Computed values

Pd1 Zr3 (#223); DFT (r2SCAN); mean Bader effective charge QB of Zr: 0.71 e; mean Bader effective charge QB of Pd: -2.12 e
SrGa3Al9O19 (P63/mmc); DFT (r2SCAN); mean Bader effective charge QB of Sr: 1.64 e; mean Bader effective charge QB of Ga: 1.95 e; mean Bader effective charge QB of Al: 2.59 e; mean Bader effective charge QB of O: -1.62 e
C₃₆H₂₈Fe₃N₁₀S₂ (#2); r2SCAN+rVV10; mean Bader effective charge QB of Fe: 1.01 e; mean Bader effective charge QB of C: 0.07 e; mean Bader effective charge QB of N: -0.87 e; mean Bader effective charge QB of H: 0.10 e; mean Bader effective charge QB of S: 0.16 e
Ni2 Sn1 Zr2 (#127); DFT (r2SCAN); mean Bader effective charge QB of Zr: 1.51 e; mean Bader effective charge QB of Ni: -1.20 e; mean Bader effective charge QB of Sn: -0.61 e
C₁₂H₂₅NO₁₃ (#1); r2SCAN+rVV10; mean Bader effective charge QB of C: 0.69 e; mean Bader effective charge QB of H: 0.34 e; mean Bader effective charge QB of O: -1.20 e; mean Bader effective charge QB of N: -1.34 e
Al4 Ba1 O7 (#31); DFT (r2SCAN); mean Bader effective charge QB of Ba: 1.69 e; mean Bader effective charge QB of Al: 2.56 e; mean Bader effective charge QB of O: -1.70 e
ZnMn2Se4 (Fd-3m); DFT (r2SCAN); mean Bader effective charge QB of Zn: 0.82 e; mean Bader effective charge QB of Mn: 1.21 e; mean Bader effective charge QB of Se: -0.81 e
ordered Cs₀.₅Rb₀.₅IO₃ (#6); DFT (r2SCAN); mean Bader effective charge QB of Cs: 0.88 e; mean Bader effective charge QB of Rb: 0.89 e; mean Bader effective charge QB of I: 2.65 e; mean Bader effective charge QB of O: -1.18 e
SrCuSn3 (I4mm); DFT (r2SCAN); mean Bader effective charge QB of Sr: 1.42 e; mean Bader effective charge QB of Cu: -0.38 e; mean Bader effective charge QB of Sn: -0.35 e
Cs2Pb3HgBr8 (R3m); r2SCAN+rVV10; mean Bader effective charge QB of Cs: 0.86 e; mean Bader effective charge QB of Pb: 1.20 e; mean Bader effective charge QB of Hg: -0.02 e; mean Bader effective charge QB of Br: -0.66 e
Pu1 Ra3 Se7 (#44); r2SCAN+rVV10; mean Bader effective charge QB of Ra: 1.47 e; mean Bader effective charge QB of Pu: 1.85 e; mean Bader effective charge QB of Se: -0.90 e
Al2 B1 Ca1 Ru2 (#123); DFT (r2SCAN); mean Bader effective charge QB of Ca: 1.40 e; mean Bader effective charge QB of Ru: -1.58 e; mean Bader effective charge QB of Al: 1.07 e; mean Bader effective charge QB of B: -0.36 e
KHo(SO₄)₂·H₂O (#14); DFT (r2SCAN); mean Bader effective charge QB of K: 0.91 e; mean Bader effective charge QB of Ho: 2.35 e; mean Bader effective charge QB of H: 0.64 e; mean Bader effective charge QB of S: 4.10 e; mean Bader effective charge QB of O: -1.41 e
As3 Ca2 Cu1 Pt4 (#115); DFT (r2SCAN); mean Bader effective charge QB of Ca: 1.47 e; mean Bader effective charge QB of Pt: -0.77 e; mean Bader effective charge QB of Cu: 0.17 e; mean Bader effective charge QB of As: -0.01 e
C₈H₆N₂S₃ (#14); r2SCAN+rVV10; mean Bader effective charge QB of C: 0.07 e; mean Bader effective charge QB of H: 0.27 e; mean Bader effective charge QB of N: -1.32 e; mean Bader effective charge QB of S: 0.15 e
C16H13N3S (P-1); r2SCAN+rVV10; mean Bader effective charge QB of C: 0.14 e; mean Bader effective charge QB of H: 0.12 e; mean Bader effective charge QB of N: -1.30 e; mean Bader effective charge QB of S: 0.09 e